DFT results

| Formula | Space group | Case | Theory | Result |
|---|---|---|---|---|
| tetragonal Fe₉Co₂Pd | #123 | - | r2SCAN meta-GGA | crystallographic density Dx 8.407 g/cm3; avg. NN distance rNN 2.477 Å; length of lattice vector a 4.080 Å; unit cell dimension c 8.624 Å; avg. NN distance at the Pd site (8 neighbors) 2.549 Å |
| cubic Mn₃Se₄ | #227 | - | HSE06 hybrid DFT | volume per atom 22.9 Å³/atom |
| cubic HfFe₂Ge | #225 | - | r2SCAN meta-GGA | compression modulus 220 GPa |
| Bi2InO4F | C2/m | +1.6% biaxial strain in the (001) plane, other dimensions held | HSE06 hybrid DFT | strong-absorption onset (α = 10 μm⁻¹) 4.333 eV; 589 nm reflectivity 15.71 %; RI at 589 nm 2.313; imaginary refractive index (589 nm) 0.000; RI at 193 nm 2.316; imaginary refractive index (193 nm) 1.405 |